First-principles data

1. tetragonal Cs3RbPd2H8 [P-4]: r2SCAN meta-GGA ΘD (elastic) 141.3 K
2. CaAlGeO4F [C2/c]: r2SCAN meta-GGA ΘD (elastic) 586.9 K
3. tetragonal PtNi2Ga [I-4m2]: DFT (PBEsol) ΘD (elastic) 333.0 K
4. monoclinic Ca6SeS5 [C2/m]: r2SCAN meta-GGA ΘD (elastic) 442.5 K
5. orthorhombic Rb2MgClBr3 [Immm]: DFT (PBEsol) ΘD (elastic) 167.7 K
6. monoclinic NaLiMgTe2 [Cm]: DFT (PBEsol) ΘD (elastic) 205.2 K
7. orthorhombic Mg2InAsN4 [Pmn2_1]: DFT (PBEsol) ΘD (elastic) 537.3 K
8. monoclinic YSn [P2_1/m]: DFT (PBEsol) ΘD (elastic) 266.1 K
9. AuAsO4 [C2/c]: DFT (PBEsol) (remark: doubtful: it relaxed to a cell whose proportions differ from the given one's by over 8%) ΘD (elastic) 195.2 K
10. monoclinic Rb2CaZn2Se2S2 [Cm]: r2SCAN meta-GGA ΘD (elastic) 237.8 K
11. Cs2InBr3Cl2 [Cm]: r2SCAN meta-GGA ΘD (elastic) 104.4 K
12. open-framework Si (Si24): DFT (PBEsol) ΘD (elastic) 551.2 K [lab value: Si (phase not stated): Debye temperature = 645 K (low temperature limit)]
13. tetragonal NbV3Ir4 [I4/mmm]: PET-OMAD-S (machine-learned potential) ΘD (elastic) 374.8 K
14. orthorhombic CaNiAl [Pbcm]: DFT (PBEsol) ΘD (elastic) 370.9 K
15. monoclinic Ba4AgAuO4F2 [C2/m]: r2SCAN meta-GGA ΘD (elastic) 172.0 K
16. orthorhombic Ta2WMn [Pmma]: r2SCAN meta-GGA ΘD (elastic) 351.6 K
17. monoclinic LaCu3P2 [C2/m]: r2SCAN meta-GGA ΘD (elastic) 305.1 K
18. monoclinic In4HgTe3 [P2/c]: DFT (PBEsol) ΘD (elastic) 136.9 K
19. trigonal BaTa2O6 [P-31m]: DFT (PBEsol) ΘD (elastic) 310.4 K
20. Hf2GaC [R-3m]: DFT (PBEsol) ΘD (elastic) 387.3 K
21. monoclinic InGa2AlO6 [C2/c]: DFT (PBEsol) ΘD (elastic) 536.5 K
22. orthorhombic Co5Si3 [Cmmm]: DFT (PBEsol) ΘD (elastic) 654.8 K
23. orthorhombic TaRhZn2 [Cmm2]: r2SCAN meta-GGA ΘD (elastic) 329.5 K
24. monoclinic La2Ir2ZnPd [C2/m]: PET-OMAD-S (machine-learned potential) ΘD (elastic) 225.7 K